1. (001)-oriented Cu₂O₃ surface (space group Fdd2, No. 43): r2SCAN meta-GGA (remark: may be polar) surface energy γ 0.92 J/m²
2. (101)-oriented WRe surface (space group P4/nmm, No. 129): DFT (PBEsol) surface energy γ 3.71 J/m²
3. (310)-oriented Sn₄GeSbI surface (space group I-4m2, No. 119): r2SCAN meta-GGA (remark: perhaps lowered by a distortion) surface energy γ 0.38 J/m²
4. AlRhO3 (space group R3m), (0001) surface: r2SCAN meta-GGA (remark: may be polar) surface energy γ 1.98 J/m²
5. (010)-oriented BiCuO₂ surface (space group Pbca, No. 61): r2SCAN+U (remark: perhaps lowered by a distortion) surface energy γ 0.20 J/m²
6. (10-11)-oriented Ag₂Mg₇Cd₄I₁₈Br₆ surface (space group P312, No. 149): r2SCAN+rVV10 surface energy γ 0.23 J/m²
7. (001)-oriented Gd₃Si₃B surface (space group Imm2, No. 44): r2SCAN meta-GGA surface energy γ 1.04 J/m²
8. Sr3Mg2CdZn3Sb6 (space group P2/m), (102) surface: r2SCAN meta-GGA surface energy γ 0.37 J/m²
9. (011)-oriented Sc₃Os₃Ge₂B surface (space group Pnma, No. 62): r2SCAN meta-GGA surface energy γ 1.85 J/m²
10. (100)-oriented WRh surface (space group P4/mmm, No. 123): r2SCAN meta-GGA surface energy γ 3.21 J/m²
11. (101)-oriented Mg₂Ti₃O₈ surface (space group P1, No. 1): r2SCAN meta-GGA surface energy γ 1.29 J/m²
12. (100)-oriented Zn₉Ga₄Te₁₁ surface (space group Pmm2, No. 25): r2SCAN+rVV10 surface energy γ 0.48 J/m²